{"compound": "a-InGaZnO₄ obtained at a quenching rate of 3 K ps⁻¹", "system": "In atom (neighbours O at 2.10, 2.12, 2.16, 2.23, 2.24 and 2.41 Å; nearest metal Zn at 2.95 Å; 4.71 Å from the defect) at an O vacancy (charge +1; the missing O was bonded to 1 Ga and 3 Zn; nearest metals Ga at 1.8 Å, Zn at 2.1 Å, Zn at 2.9 Å, Zn at 3.1 Å and Ga at 3.3 Å)", "method": "r2SCAN", "remark": "a learned potential made the glass; it may ionize in a larger cell; this form is never the stable one in HSE06", "site-projected s spin magnetisation (PAW sphere) [electrons]": 0.002, "p-orbital spin population in the atom's PAW sphere [electrons]": 0.001, "l = 2 spin population in the atom's PAW augmentation sphere [electrons]": 0.000}